Relaxed structures from a DFT study of the reaction Al(CH3)2Cl* → Al(CH3)Cl* + CH3* on Al-terminated RuAl(100) precovered with 1.9 chd per nm²

They can include metastable forms and reference structures, such as a clean host or a free molecule. Learned potentials proposed many of the starting structures, and made any amorphous part.

A slab (Al72C18H24Ru54), relaxed in rev-vdW-DF2 with the first 72 atoms held:
168
Lattice="12.6974 0 0 0 12.6974 0 0 0 27.5" pbc="T T F"
Al 0 0 6
Al 4.233 0 6
Al 8.465 0 6
Al 2.116 2.116 6
Al 6.349 2.116 6
Al 10.581 2.116 6
Al 0 4.233 6
Al 4.233 4.233 6
Al 8.465 4.233 6
Al 2.116 6.349 6
Al 6.349 6.349 6
Al 10.581 6.349 6
Al 0 8.465 6
Al 4.233 8.465 6
Al 8.465 8.465 6
Al 2.116 10.581 6
Al 6.349 10.581 6
Al 10.581 10.581 6
Ru 2.116 0 7.496
Ru 6.349 0 7.496
Ru 10.581 0 7.496
Ru 0 2.116 7.496
Ru 4.233 2.116 7.496
Ru 8.465 2.116 7.496
Ru 2.116 4.233 7.496
Ru 6.349 4.233 7.496
Ru 10.581 4.233 7.496
Ru 0 6.349 7.496
Ru 4.233 6.349 7.496
Ru 8.465 6.349 7.496
Ru 2.116 8.465 7.496
Ru 6.349 8.465 7.496
Ru 10.581 8.465 7.496
Ru 0 10.581 7.496
Ru 4.233 10.581 7.496
Ru 8.465 10.581 7.496
Al 0 0 8.993
Al 4.233 0 8.993
Al 8.465 0 8.993
Al 2.116 2.116 8.993
Al 6.349 2.116 8.993
Al 10.581 2.116 8.993
Al 0 4.233 8.993
Al 4.233 4.233 8.993
Al 8.465 4.233 8.993
Al 2.116 6.349 8.993
Al 6.349 6.349 8.993
Al 10.581 6.349 8.993
Al 0 8.465 8.993
Al 4.233 8.465 8.993
Al 8.465 8.465 8.993
Al 2.116 10.581 8.993
Al 6.349 10.581 8.993
Al 10.581 10.581 8.993
Ru 2.116 0 10.489
Ru 6.349 0 10.489
Ru 10.581 0 10.489
Ru 0 2.116 10.489
Ru 4.233 2.116 10.489
Ru 8.465 2.116 10.489
Ru 2.116 4.233 10.489
Ru 6.349 4.233 10.489
Ru 10.581 4.233 10.489
Ru 0 6.349 10.489
Ru 4.233 6.349 10.489
Ru 8.465 6.349 10.489
Ru 2.116 8.465 10.489
Ru 6.349 8.465 10.489
Ru 10.581 8.465 10.489
Ru 0 10.581 10.489
Ru 4.233 10.581 10.489
Ru 8.465 10.581 10.489
Al 12.689 12.693 11.946
Al 4.253 0.001 11.988
Al 8.455 0.011 11.968
Al 2.129 2.119 11.967
Al 6.344 2.119 11.972
Al 10.578 2.122 11.956
Al 0.011 4.235 11.953
Al 4.228 4.22 11.974
Al 8.46 4.235 11.978
Al 6.369 6.345 11.964
Al 2.111 6.351 11.962
Al 10.565 6.352 11.963
Al 0.009 8.468 11.965
Al 4.231 8.465 11.978
Al 8.465 8.453 11.975
Al 2.114 10.575 11.973
Al 6.329 10.584 11.956
Al 10.601 10.576 11.961
Ru 2.128 0.001 13.46
Ru 6.367 0.004 13.536
Ru 0.03 2.122 13.498
Ru 6.323 4.249 13.518
Ru 10.585 4.237 13.52
Ru 4.243 6.341 13.458
Ru 12.693 6.346 13.498
Ru 6.353 8.448 13.504
Ru 10.562 8.478 13.521
Ru 4.193 10.541 13.532
Ru 0.021 10.578 13.531
Ru 8.475 10.584 13.452
Ru 10.551 12.69 13.491
Ru 4.206 2.143 13.558
Ru 8.469 2.078 13.561
Ru 2.143 4.185 13.557
Ru 8.452 6.391 13.587
Ru 2.151 8.513 13.574
Al 12.692 -0.001 14.703
Al 10.612 2.096 14.75
Al 8.445 4.231 14.749
Al 2.135 6.354 14.71
Al 6.335 10.566 14.704
Al 6.328 2.126 14.769
Al 0.022 4.226 14.763
Al 10.581 6.37 14.778
Al 0.006 8.467 14.757
Al 10.578 10.597 14.841
Al 4.226 12.676 14.841
Al 6.312 6.368 14.877
Al 2.118 2.021 15.016
Al 4.223 4.302 15.006
Al 4.255 8.376 15.03
Al 8.451 8.575 15.001
Al 8.467 12.599 15.031
Al 2.12 10.682 15.055
H 0.208 0.503 16.679
H 2.273 5.747 16.657
H 6.599 10.111 16.699
C 4.538 7.858 17.043
C 8.852 12.164 17.035
C 2.186 1.412 17.078
C 4.267 4.894 17.076
C 5.711 6.943 17.114
C 8.585 9.209 17.063
C 2.468 11.155 17.057
C 10.032 11.259 17.082
C 3.645 12.069 17.104
C 3.481 0.741 17.188
C 5.552 5.571 17.199
C 9.879 9.887 17.158
H 4.369 1.365 17.343
H 6.706 7.353 17.311
H 10.771 9.27 17.315
H 4.643 11.655 17.287
H 11.03 11.677 17.253
H 6.443 4.954 17.36
H 9.134 0.448 17.459
C 0.992 0.534 17.489
C 3.061 5.763 17.461
H 4.806 8.818 17.52
C 7.396 10.085 17.496
H 2.753 10.187 17.506
H 2.198 2.374 17.615
H 4.276 3.931 17.611
H 8.622 8.257 17.617
H 2.451 7.825 17.727
C 3.372 7.225 17.832
H 6.815 12.145 17.847
H 0.424 11.167 17.851
C 7.733 11.533 17.887
C 1.336 11.788 17.892
H 0.433 1.021 18.308
H 2.511 5.29 18.295
H 6.857 9.601 18.329
H 3.636 7.244 18.907
H 8.058 11.527 18.945
H 1.652 11.806 18.953
